First-principles data

Crystal  Space group  Case  Theory  Remark  Result
α-cristobalite SiO₂(101) with 4.9 Q3 silanols (single Si-OH) per nm²  -  reaction O-Ni(acac)* + H2 → O-NiH* + Hacac (co-reactant's ligand exchange; following O-H* + Ni(acac)2 → O-Ni(acac)* + Hacac; the grafted Ni is bonded to one O and one OH of the surface), 1.63 nm² cell  rev-vdW-DF2//r2SCAN+rVV10  r2SCAN+rVV10 missed its lab check on barriers  barrier height referenced to the adsorbed state 1.32 eV; ETS relative to separated reactants 1.28 eV; reverse barrier from the adsorbed products 0.23 eV; overall reaction barrier, maximum energy rise from any state to a subsequent state, including product desorption 1.91 eV
germanium (110) surface, fully hydrogen-terminated with one H per top Ge atom, after adsorbing 8.8 H per nm²  -  removal of one surface atom as GeH2(g), 1.36 nm² cell  rev-vdW-DF2//r2SCAN+rVV10  not checked against measurements; a rebuilt layer, which a real surface needn't reach; an upper bound  energy of removal at the most favourable site found, using surface ligands where any are needed 2.02 eV
alpha-Al2O3  R-3c  C on O's site next to C on O's site, charge 0, spin 1, about C1 symmetry, nucleus: O with 4 Al at 1.83 to 2.06 Å, 3.48 Å from the atom with the most spin  DFT-HSE06  -  atomic p spin population ρp (PAW sphere) 0.015 electrons
wurtzite GaN with In on 8.33% of the cation sites  -  (0001) film at 0% biaxial strain, one quasi-random Ga44In4N48 cell, uniform polarization reversal through the layered hexagonal structure  DFT (LDA)  the same calculation in r2SCAN+rVV10 missed its lab check; real films switch at far lower fields  Ec,int from the path's maximum slope, forward direction 46.2 MV/cm; intrinsic Ec from the steepest slope of the path (backward) 46.2 MV/cm
hydroxylated wurtzite ZnO(0001) surface with 5.6 OH per nm² in bridge sites  -  Cl atom (in ClH2Si; bonded to Si) of reacted SiH2Cl2 (split into ClH2Si (on O) and Cl (on Zn)), coverage 0.92 per nm²  HSE06 ΔSCF on r2SCAN+rVV10 geometries  not checked against measurements; the slab has an unscreened polarization field; other products may be lower  EB(Cl 2p3/2) − EB(Cl 2p3/2, Cl bonded to Si in SiH₂Cl₂ gas) -3.31 eV
pristine (110) facet of Nb  -  ordered monolayer of the thiol C6H6S (R-SH → RS* + ½ H2, R = phenyl), 5.21 molecules per nm², 2 per cell  BEEF-vdW on rev-vdW-DF2 geometries  not checked against measurements  reaction energy per molecule relative to the uncoated surface and gas-phase molecules (negative = favorable) -2.32 eV; work function of the bare surface 4.69 eV
HfZrO₄  No. 7  Ti_Hf-Ga_Hf pair, an ordered alloy, in its lowest form at each charge  DFT-r2SCAN  the pair may not be bound; not checked against measurements  Ω_rel for q = -3 with EF at the valence-band maximum 4.4 Å3; Ω_rel for q = -3 with EF at the conduction-band minimum -1.8 Å3
Ti substituting for Al at the Σ5 (210)[001] symmetric tilt grain boundary in RuAl with the CsCl structure  -  most stable site, one solute atom per 1.19 nm²  DFT-r2SCAN  -  solute-to-nearest-Ru distance for the Ti solute 2.57 Å; solute-to-nearest-Al distance for the Ti solute 2.83 Å; Ti solute charge from Bader analysis 1.49 e; V_Vor(Ti solute) 14.6 Å3
unsupported 6-cation-layer (111) slab cleaved from ferroelectric o-ZrO₂ (Pca21)  -  polar axis c, 1×2 cell, with 2 × (OH⁻ added on the positive face and H⁺ added on the negative face), doped with 2 Al for Zr and 1 O vacancy per 92 Å² cell, dopants in the outermost cation layer at the polarization's negative face  one-shot HSE06 on r2SCAN+rVV10 orbitals and geometries  not checked against measurements; includes a lasting rearrangement of the host  Al solution energy referenced to α-Al2O3 and m-ZrO₂ 0.502 eV per Al
the reaction SiBr2Cl2* → SiBrCl2* + Br* on Mo/Si-terminated tetragonal MoSi2(110)  -  -  rev-vdW-DF2  not checked against measurements  surface reaction energy ΔE, each adsorbate in its own cell -0.52 eV
acid hydrolysis of the Ge-Ge bond of GeH(GeH₃)₂-GeH₃ with H₃O⁺ in aqueous solution (germanium cluster model)  -  3 further explicit waters, etchant at 1 mol/L, dissociative path  ωB97M-V/SMD//B3LYP-D4  this method missed its lab check; the change with temperature is unreliable; ωB97M-V's barriers for Ge and SiGe are far above those from measured etch rates  effective activation Gibbs energy at 80 °C (maximum rise above the lowest preceding minimum, reactants included) 202.7 kJ mol⁻¹; log10 of the Eyring rate constant per bond (s⁻¹) at 80 °C and 1 M etchant -17.1; effective activation Gibbs energy at 160 °C (maximum rise above the lowest preceding minimum, reactants included) 216.6 kJ mol⁻¹; log10 of the Eyring rate constant per bond (s⁻¹) at 160 °C and 1 M etchant -13.2
reaction HfH(cyclo[CCHCHCHCH])Cp(NH)Cl* → HfHCp(NH)Cl* + cyclo[CCHCHCHCH]* on Hf/N-terminated HfN(100)  -  -  harmonic transition-state theory on rev-vdW-DF2  this method missed its lab check on barriers; the saddle has no imaginary mode on a rigid slab  log10 of the forward rate constant in s⁻¹ at 200 °C -5.8; log10 of the forward rate constant in s⁻¹ at 300 °C -2.6; log10 of the forward rate constant in s⁻¹ at 400 °C -0.3; log10 of the reverse rate coefficient in s⁻¹ per surface site at 300 °C, for unit coverages of the reacting species 2.0
dangling bond on a silicon atom with two Si and one O nearest neighbors, in the vicinity of the HfO₂/Si(001) interface  -  0.4 Å into the Si from interface 1, the upper (001) face of Si against HfO2, total charge -1, reaction: Si-H + H in a bond of the channel → bare Si + H2  r2SCAN + harmonic transition-state theory  one path at one site in one model; the bonds that change differ from those named; only H's modes are counted; no tunnelling; the same calculation in HSE06 missed its lab check  forward-rate isotope ratio, H over D, at T = 125 °C 3.5; forward-rate isotope ratio, H over D, at T = 400 °C 2.1; hydrogen-to-deuterium isotope effect on the backward reaction rate at 125 °C 3.7; hydrogen-to-deuterium isotope effect on the backward reaction rate at 400 °C 2.4
reaction of Ge(SiH₃)₃–OH (model compound for SiGe) with HF and the H₃O⁺ ion that cleaves the Ge–O linkage in water  -  3 further explicit waters, etchant at 1 mol/L, its parts already together, associative path  LC-ωPBE-D3(BJ)/SMD//B3LYP-D4  this method missed its lab check; rough, as its top isn't a saddle  effective activation Gibbs energy at 25 °C (maximum rise above the lowest preceding minimum, reactants included) 32.0 kJ mol⁻¹; log₁₀(k_TST/s⁻¹) per bond (25 °C, [preassociated etchant] = 1 M) 7.2
cubic InP  No. 216  Mg_In at the In core of the 30° Shockley partial dislocation, Burgers vector 1/6⟨112⟩, line along ⟨110⟩, glide plane (111), core structure: glide set, with its core atoms paired along the line, one defect per 16.7 Å of line  DFT-r2SCAN  -  d_min(Mg–X) in bulk, X = any neighboring atom, charge state -1 2.53 Å; Löwdin charge of Mg in the bulk, charge state -1 1.43 e
amorphous indium-gallium oxide (1:2 In:Ga)  -  Ga atom (bonded to 4 O; 3.89 Å from the defect) at an O vacancy (charge 0; the missing O was bonded to 1 In and 2 Ga; nearest metals Ga at 1.6 Å, In at 1.7 Å, Ga at 1.9 Å, Ga at 3.0 Å and Ga at 3.4 Å)  DFT-r2SCAN  not checked against measurements; a learned potential made the glass; with the core hole its sign may differ  initial-state ΔBE(Ga 1s) vs. the Ga mean in the defect-free film 0.28 eV; initial-state contribution to the Ga 1s binding energy shift, referenced to the same atom with no defect present 0.14 eV
glassy CaMgSi₂O₆  -  one N2 molecule, at one cell's bottleneck, in a ring of 1 Ca, 1 Mg, 3 Si and 5 O atoms, centred 1.49 Å from the nearest atom of the undisturbed glass, closest contact N to O 2.34 Å  r2SCAN on r2SCAN+rVV10 geometries  not checked against measurements; a learned potential made the glass; bonds of the glass change; a lower path may be missing  percolation barrier for permeation through the glass, measured from the free gas 3.59 eV; percolation barrier for diffusion through the glass, measured from the deepest site 2.72 eV
Si–N bond cleavage in the silicon nitride cluster model Si(NHSiH₃)(NH₂)₂-NH₂ by HF with HCl in aqueous solution  -  3 further explicit waters, etchant at 1 mol/L, its parts already together, an alternative to the lowest path found, associative path  ωB97M-V/C-PCM//B3LYP-D4  this method missed its lab check; ωB97M-V's Si-N barriers are far below those from measured etch rates  effective activation Gibbs energy at 25 °C (maximum rise above the lowest preceding minimum, reactants included) 31.3 kJ mol⁻¹
Zn_3 cluster on the hydroxylated (-111) surface of monoclinic HfO₂ with 2.3 nm⁻² terminal OH and 2.3 nm⁻² bridging OH  -  lowest form found, unreacted with the surface  DFT-PBEsol  the same calculation in r2SCAN+rVV10 missed its lab check  average adatom–adatom binding energy per atom of the cluster, isolated-adatom reference (positive = attractive) 0.11 eV; ΔE for detaching one adatom to infinite separation on the surface 0.20 eV; per-atom energy with the bulk metal as zero 1.15 eV; cluster binding energy per atom with respect to atoms in vacuum (> 0 if bound) 0.43 eV
a Ge dangling bond (backed by two Si and one Ge) with added NH2 near the interface of SiO2 on relaxed Si0.25Ge0.75(001)  -  1.4 Å into the Si0.25Ge0.75 from interface 1  DFT-r2SCAN  one site in one model; shallow levels aren't counted; a lower structure may be missing; the passivant also bonds to other atoms; its depth differs with its charge  sole stable charge state within the Si₀.₂₅Ge₀.₇₅ band gap 0.00 e
β-Ga₂O₃  No. 12  Mo_Ga center, charge +2, spin 1/2, on the Ga site with 6 O at a mean 2.00 Å, about Cs symmetry, nucleus: Ga with 4 O at 1.81 to 1.89 Å, 3.37 Å from the atom with the most spin, mean of 2 alike  DFT-HSE06  the isotropic part lacks core polarization  ⁶⁹Ga isotropic hyperfine coupling 67.3 MHz; anisotropic part (A∥ − a_iso)/2 of the ⁶⁹Ga hyperfine interaction 3.75 MHz
amorphous indium-zinc oxide (1:3 In:Zn)  -  Zn atom (bonded to 4 O; 3.97 Å from the defect) at interstitial H (charge -1; as H on metal; nearest metals Zn at 1.6 Å, Zn at 1.7 Å, Zn at 2.7 Å, In at 2.9 Å and Zn at 3.2 Å)  LAK on r2SCAN geometries  such values missed their lab check; a learned potential made the glass; usually not the lowest form at this charge; includes a lasting rearrangement of the glass  ⁶⁷Zn quadrupole coupling constant (C_Q) 15.2 MHz
co-substituted orthorhombic ZrO₂ (space group Pbcn, No. 60) with 6.25% Y occupancy of the cation sites and 3.12% Cl occupancy of the anion sites  -  stress-free, one quasi-random Zr30Y2O62Cl2 cell  HSE06 on r2SCAN+rVV10 geometries  not checked against measurements  energy difference from the polar Pca2_1 phase, E − E(Pca2_1) 18.3 meV per formula unit
Si–Si bond scission by OH⁻ in water for the silicon model cluster Si(SiH₃)F₂–SiH₃  -  4 further explicit waters, etchant at 1 mol/L, associative path  ωB97M-V/SMD//B3LYP-D4  this method missed its lab check  G_rel of the reactant complex (RC) at 25 °C, with the infinitely separated reactants set to zero 17.2 kJ mol⁻¹; Gibbs free energy of the first transition state (Si-O bond formation and 2 H transfers) relative to the separated reactants at 25 °C 22.9 kJ mol⁻¹; Gibbs free energy change for forming the intermediate adduct from the separated reactants at 25 °C -57.0 kJ mol⁻¹; free energy of the second transition state (Si–Si bond breaking with hydrogen transfer) with respect to the isolated reactants at 25 °C -14.7 kJ mol⁻¹; Gibbs free energy of the product complex relative to the separated reactants at 25 °C -174.5 kJ mol⁻¹
aqueous reaction Si(OH)3(N(CH3)(SiH3)) + H3PO4 → SiH3(NHCH3) + Si(OH)3(OP(O)(OH)2)  -  undissociated molecules at 1 mol/L in pure water, no explicit solvent  ωB97M-V/SMD//B3LYP-D4  checked against only a few measurements  Gibbs free energy of reaction at 25 °C -36.9 kJ mol⁻¹; ΔE_elec of reaction -39.7 kJ mol⁻¹
bilayer of WSSe (S-W-Se from the bottom) on WSSe (Se-W-S from the bottom) sliding from AbA BcB to AbA CaC stacking  -  under a vertical pressure of 8 GPa, sites lettered from the bottom, anions in capitals  r2SCAN+rVV10  not checked against measurements  shear DW energy (FK model) 1.860 eV/nm; γDW (tensile, Frenkel-Kontorova) 2.953 eV/nm; Frenkel–Kontorova soliton width for a tensile wall 3.55 nm
reaction Ti(CH3)2Cp2* → Ti(CH2)(CH3)Cp2* + H* on Si-terminated C54-TiSi2(111) precovered with 3.9 N(CH3)2 per nm²  -  1.82 nm² cell  optB88-vdW//rev-vdW-DF2  the same calculation in rev-vdW-DF2 missed its lab check on clean surfaces' barriers; the barrier may be too high, as the path starts above the reactants' lowest state; the layer rearranges into a higher form than its reference, and a lower one may exist; the search may have missed a lower arrangement of the layer; only an estimate, as no saddle converged  activation energy from the adsorbed reactant 2.19 eV; TS energy vs. gas-phase reactant 1.42 eV; ΔETS relative to the clean surface (gas-phase reference for both) 1.60 eV
dissociation of adsorbed (CH₃)₃CNH₂ into adsorbed (CH₃)₃CNH and H on PF₃-precovered Mo(110) (3.6 PF₃ per nm²)  -  1.12 nm² cell  r2SCAN+rVV10//rev-vdW-DF2  the same calculation in rev-vdW-DF2 missed its lab check on clean surfaces' barriers; any barrier to entering the layer is left out  TS energy vs. gas-phase reactant -1.01 eV
anatase (TiO₂)  -  N_O-N_O pair, charge -1, spin 1/2, about C1 symmetry, nucleus: Ti with 2 N at 1.87 to 1.96 Å and 4 O at 1.96 to 2.04 Å, 1.96 Å from the atom with the most spin  r2SCAN on HSE06 geometries  this charge is never the stable one; in a test radical the isotropic part was over 25% off the all-electron value  isotropic HFCC of titanium-47 6.57 MHz; A_dip(⁴⁷Ti) (A∥ = A_iso + 2A_dip) -0.35 MHz
hydroxylated (-111) surface of monoclinic ZrO₂, with 4.5 bridging OH per square nanometre  -  ordered monolayer of the silanetriol C4H12O3Si (O-H* + R-Si(OH)3 → O-Si(OH)2R* + H2O, R = butyl), 4.51 molecules per nm², 2 per cell  optB88-vdW on rev-vdW-DF2 geometries  not checked against measurements; the silanes aren't cross-linked; includes a rearrangement of the surface  reaction energy per molecule relative to the uncoated surface and gas-phase molecules (negative = favorable) -1.54 eV
wurtzite GaN  P63mc  Li on Ga's site next to Mn on Ga's site, charge +1, spin 1/2, about Cs symmetry, nucleus: Mn with 4 N at 1.72 to 1.83 Å, part of the defect and with the most spin  DFT-HSE06  the ground state is unsure; may not be the lowest state of this charge; may be spin-contaminated  ∫(ρ↑ − ρ↓) dV over the atom's Voronoi cell 2.184 electrons; Ns↑ − Ns↓ in the atom's PAW sphere 0.015 electrons; atomic p spin population ρp (PAW sphere) -0.006 electrons; d-projected spin magnetization within the atom's PAW sphere 2.146 electrons
B atom occupying an W site in amorphous WN  -  mean over sites  RPBE on r2SCAN geometries  not checked against measurements; a learned potential made the glass; some hops differ from the host atom's; only 2 sites gave a value; sites were chosen for an easy hop of the host's atom  binding energy with an adjacent tungsten vacancy, positive when binding is favorable 0.26 eV